First-principles data

HfO2(-111) (monoclinic, hydroxylated, 2.3 terminal OH nm⁻² + 2.3 bridging OH nm⁻²), surface Hf atom (bonded to 6 O, and to N of the adsorbate; 1.8 Å below the adsorbate-free surface's top heavy atom) beside intact adsorbed trisilylamine, coverage 0.76 per nm² by r2SCAN on r2SCAN+rVV10 geometries → Hf Bader charge (ground state) 2.65 e, Bader charge on Hf in the core-hole state, including the charge of the hole 2.79 e